{"formula": "VCu", "sg": "Cmmm", "xc": "HSE06", "electronic density of states near the Fermi level (within about 0.2 eV) [states/eV per atom]": 0.708, "mean Fermi speed [10⁵ m/s]": 3.963}
{"formula": "Ti3WC4", "sg": "R-3m", "xc": "r2SCAN", "electronic density of states near the Fermi level (within about 0.2 eV) [states/eV per atom]": 0.247}
{"formula": "TiMoCu", "sg": "P4/nmm", "xc": "PBEsol", "electronic density of states near the Fermi level (within about 0.2 eV) [states/eV per atom]": 0.523, "VRH shear modulus G [GPa]": 85.81, "Young's modulus (Voigt–Reuss–Hill average) [GPa]": 223.4, "second-order elastic constant C11 [GPa]": 306.9, "second-order elastic constant C12 [GPa]": 145.6, "second-order elastic constant C13 [GPa]": 119.5}
{"formula": "TaAg2Cu3", "sg": "P4mm", "xc": "r2SCAN", "electronic density of states near the Fermi level (within about 0.2 eV) [states/eV per atom]": 0.479}
{"formula": "LiLaScCd", "sg": "F-43m", "xc": "PBEsol", "electronic density of states near the Fermi level (within about 0.2 eV) [states/eV per atom]": 1.469, "mean Fermi speed [10⁵ m/s]": 2.102, "VRH shear modulus G [GPa]": 16.36, "Young's modulus (Voigt–Reuss–Hill average) [GPa]": 43.88, "second-order elastic constant C11 [GPa]": 55.36, "second-order elastic constant C12 [GPa]": 41.46}
{"formula": "Sc4In2CN", "sg": "P-3m1", "xc": "HSE06", "electronic density of states near the Fermi level (within about 0.2 eV) [states/eV per atom]": 0.325}
{"formula": "Ba2GaAl", "sg": "R3m", "xc": "LDA (VWN)", "remark": "doubtful", "electronic density of states near the Fermi level (within about 0.2 eV) [states/eV per atom]": 0.711, "mean Fermi speed [10⁵ m/s]": 2.401}
{"formula": "Pb2GeSi7", "sg": "R3m", "xc": "LDA", "electronic density of states near the Fermi level (within about 0.2 eV) [states/eV per atom]": 0.112}
{"formula": "MoCu2Ag", "sg": "P4/mmm", "case": "on the lattice of MoPt2Ag", "xc": "MS-B86bl", "electronic density of states near the Fermi level (within about 0.2 eV) [states/eV per atom]": 0.613, "mean Fermi speed [10⁵ m/s]": 4.312}
{"formula": "rocksalt zinc(II) selenide", "xc": "HSE06", "electronic density of states near the Fermi level (within about 0.2 eV) [states/eV per atom]": 0.153, "mean Fermi speed [10⁵ m/s]": 3.958}
{"formula": "TiIr2In", "sg": "I4/mmm", "case": "in the unit cell of HfIr2In", "xc": "HSE06", "electronic density of states near the Fermi level (within about 0.2 eV) [states/eV per atom]": 0.233, "mean Fermi speed [10⁵ m/s]": 8.238}
{"formula": "Ti2Ga3N5", "sg": "Imm2", "xc": "HSE06", "electronic density of states near the Fermi level (within about 0.2 eV) [states/eV per atom]": 0.158}